PtAl [P3m1] | WC | density of states within about 0.2 eV of the Fermi level: 0.384 states/eV per atom